Computed values

cubic Fe₇Mn (space group Fm3̄m, cubic), with the lattice vectors of MnNi₇
functional: HSE
electronic density of states near the Fermi level (within about 0.2 eV): 0.422 states/eV per atom
spin polarization near E_F: -52.42 %
maximum atom-resolved spin moment: 3.695 Bohr magnetons

monoclinic Ge₂Mg₂Si (space group Cm, monoclinic)
functional: GGA-PBEsol
electronic density of states near the Fermi level (within about 0.2 eV): 0.266 states/eV per atom
G_H: 14.50 GPa
Hill Young's modulus E_H: 39.92 GPa
ν (Hill average): 0.376
polycrystalline longitudinal sound velocity: 4.543 km/s
transverse sound velocity v_t of the polycrystalline aggregate: 2.024 km/s

L12 Rh₃Ta, -1.2% [001] uniaxial strain
functional: GGA-PBEsol
electronic density of states near the Fermi level (within about 0.2 eV): 0.516 states/eV per atom
Fermi velocity averaged over the Fermi surface: 5.403 10⁵ m/s
E_strained − E_unstrained: 2.230 meV atom⁻¹
uniaxial normal stress (compression negative): -4.155 GPa

cubic HfMo₂Ta (space group Fm3̄m, cubic)
functional: HSE
electronic density of states near the Fermi level (within about 0.2 eV): 1.014 states/eV per atom
Fermi velocity averaged over the Fermi surface: 6.063 10⁵ m/s

tetragonal Al₂Au₂CuTi₂Zn (space group P4̄m2, tetragonal)
functional: WC
electronic density of states near the Fermi level (within about 0.2 eV): 0.672 states/eV per atom

MgIrAgAl (space group F-43m)
functional: MS2
electronic density of states near the Fermi level (within about 0.2 eV): 0.349 states/eV per atom
Fermi velocity averaged over the Fermi surface: 8.534 10⁵ m/s

tetragonal AgAu₂Ga (space group I4/mmm, tetragonal)
functional: r²SCAN
electronic density of states near the Fermi level (within about 0.2 eV): 0.328 states/eV per atom
Fermi velocity averaged over the Fermi surface: 10.89 10⁵ m/s

cubic GaLi₃ (space group Fm3̄m, cubic)
functional: HSE12s
electronic density of states near the Fermi level (within about 0.2 eV): 0.354 states/eV per atom
Fermi velocity averaged over the Fermi surface: 9.189 10⁵ m/s